Task: estimate the transition-state theory on PBEsol with r2SCAN+rVV10's prefactor result for an isolated Ru adatom on one Rh layer pseudomorphic with Ir(111) (remark: not checked against measurements; the added element's arrangement is assumed).
Answer: adatom hop rate per path along the easy diffusion direction at 25 °C 1.2e+08 s⁻¹, adatom hop rate per path along the easy diffusion direction at 100 °C 8.6e+08 s⁻¹, adatom hop rate per path along the easy diffusion direction at 250 °C 7.9e+09 s⁻¹ and adatom hop rate per path along the easy diffusion direction at 400 °C 2.7e+10 s⁻¹

Task: estimate the harmonic transition-state theory on optB88-vdW//rev-vdW-DF2 result for the reaction CuH* → Cu* + H* on Al-terminated θ-CuAl2(001) (remark: the same calculation in rev-vdW-DF2 missed its lab check on barriers; the surface itself rearranges).
Answer: log10 k_fwd (s⁻¹) at 200 °C 9.7, log10 k_fwd (s⁻¹) at 300 °C 10.4 and log10 k_fwd (s⁻¹) at 400 °C 10.8

Task: estimate the r2SCAN+rVV10 result for the band of the umbrella of CH3 bonded to C (one mode per cell) at the reacting site after the step EtSH → SEt* + H* (EtSH dissociates at a bond to H) on bare (0001)-oriented Ru (computational cell 1.0 nm² in area) (remark: such values missed their lab check in r2SCAN+rVV10; the product may have lower forms).
Answer: harm. freq. 1390 cm^-1

Q: What does r²SCAN give for Ca-Zr co-doped wurtzite AlN with 8.33% Ca and 8.33% Zr on the cation sites ((0001) film, -1% biaxial strain, one Al₄₀Ca₄Zr₄N₄₈ SQS) (remark: not checked against measurements)?
A: The a is 3.179 Å and the cell parameter c is 5.096 Å.